Computed values

AlO$_6$Y$_3$ [Cmc2$_1$, orthorhombic] by strained cells' stresses (r2SCAN) => longitudinal elastic constant supplied to AMSET 247 GPa
MnRbTe$_2$ (112) [I$\bar{4}$m2, tetragonal] by r²SCAN => surface energy per unit area 0.10 J/m^2
Fe$_2$Ge$_4$InY$_4$ [C2/m, monoclinic] by r²SCAN => shear modulus 56 GPa, modulus of elasticity in tension 139 GPa
CoCrO$_4$ (cobalt chromate) [Cmcm, orthorhombic] by r2SCAN+U, with HSE06's ε∞ => wavenumber of the highest vibrational mode at the Brillouin zone center with TO–LO splitting 1017 cm^-1